{"formula": "luzonite Ga₀.₇₅Al₀.₂₅As", "case": "gallium-site rhenium, an ordered alloy, with the pure elements as reservoirs", "xc": "HSE06", "remark": "a hybrid suits this metal reservoir poorly; not checked against measurements", "defect formation energy at mid-gap [eV]": 3.29, "most stable charge state with the Fermi level at midgap [e]": 0.00, "E_form at the VBM (q = +1) [eV]": 2.86, "E_form at the VBM (q = 0) [eV]": 3.29, "E_form at the VBM (q = -1) [eV]": 4.95}